Computed values

At the r2SCAN+rVV10 level, CsCuAlF6 (space group C2) shows a ΔEf of -3.0 eV per atom.
At the DFT-r2SCAN level, HgCd4STe4 (space group R3m) shows a ΔEf of -0.5 eV per atom.
At the optB88-vdW level, MgCd3S3Se (space group Cm) (remark: doubtful: it includes the strain energy of another functional's geometry) shows a ΔEf of -0.9 eV per atom.
At the PET-OMat-S (machine-learned potential) level, NiGa2Al6 (space group P-62m) shows a ΔEf of -0.2 eV per atom.